DFT results

According to r2SCAN shifted to the HSE06 gap, ScZnKS3 (Cmcm) has a refractive index at long wavelengths of 2.24, an electronic permittivity of 5.02, a refractive index at 589 nm of 2.36, a birefringence at long wavelengths of 0.148, a birefringence at 589 nm of 0.194 and a Abbe number of 13. At the r2SCAN+rVV10 level, ordered SnTe0.2Se0.8 (C2/m) shows a volume of 27.7 Å³ per atom.